Simulation summary

Task: estimate the PBE result for HfSnGe2O8 in Cm.
Answer: me* 0.34 m_e

Q: What does mBJ give for ordered PbZr0.5Hf0.5O3 in P4mm?
A: The me* is 0.37 m_e.